Computed values

r²SCAN predicts that CuAl2-type NiTa$_2$(301) surface [I4/mcm] (spin polarisation off) has a surface energy per unit area of 3.1 J/m2.
r²SCAN predicts that the (110) surface of Sr2MnGaO5 [Ima2] (remark: may be polar) has a surface energy per unit area of 1.3 J/m2.
r²SCAN gives InZnGeAs$_3$(112) surface [Cm] a surface energy per unit area of 0.6 J/m2.
r2SCAN+rVV10 gives SrP$_2$(11$\bar{1}$) surface [P2$_1$/c] a surface energy per unit area of 0.8 J/m2.
r²SCAN predicts that Pd$_4$Fe(310) surface [I4/m] has a surface energy per unit area of 1.7 J/m2.
r²SCAN predicts that Co$_4$Sc$_4$Ge$_7$(100) surface [I4/mmm] has a surface energy per unit area of 1.5 J/m2.
r²SCAN predicts that CaGeO$_3$(001) surface [I4$_1$/a] (remark: may be polar) has a surface energy per unit area of 1.4 J/m2.
r²SCAN gives the (01-15) surface of HgGaSbTe [R3m] a surface energy per unit area of 0.4 J/m2.
r²SCAN gives MgLa$_2$GeO$_6$(100) surface [P2$_1$/c] a surface energy per unit area of 1.4 J/m2.
r²SCAN predicts that the (131) surface of V5C2 [C2/m] has a surface energy per unit area of 3.0 J/m2.
r²SCAN predicts that the (10-11) surface of RbScTe2 [R-3m] has a surface energy per unit area of 0.3 J/m2.
r²SCAN predicts that AlV$_6$Ge(001) surface [P4/mmm] has a surface energy per unit area of 2.2 J/m2.